{"formula": "Au4 Ba2 Ca1 Ge3", "sg": "#115", "xc": "r²SCAN", "plasma frequency ωp [eV]": 3.25, "root mean square (RMS) electron velocity on the Fermi surface [×10⁵ m/s]": 4.87, "electrical resistivity times electron MFP [×10⁻¹⁶ Ω m²]": 24.0, "minimum plasma frequency [eV]": 2.70, "maximum plasma frequency [eV]": 3.50, "figure of merit ρλ along the optimal transport axis [×10⁻¹⁶ Ω m²]": 20.9}
{"formula": "Na8 P2 S1", "sg": "#12", "xc": "r²SCAN", "effective mass mn* for electrons 25° away from [101] [m0]": 0.17, "effective mass mn* for electrons 23° away from [10−1] [m0]": 0.18, "me* along b [m0]": 0.20}
{"formula": "AcHTe", "sg": "P-6m2", "xc": "r2SCAN+rVV10", "distance to the convex hull [meV atom⁻¹]": 0.0, "cohesion energy [eV per atom]": 4.40, "density [g/cm3]": 7.76, "ΔEf with SOC [eV per atom]": -1.501}
{"formula": "Ba2 Cu1 Ga4 Zn3", "sg": "#115", "xc": "r²SCAN", "spectral width of the hyperbolic regime [eV]": 0.00, "average imaginary part of the interband relative permittivity (800–2500 nm)": 28}